First-principles data

With PBE+D3, we obtain for Sr2ZnTeO6 (C2/m) an electron effective mass m* of 0.38 mₑ.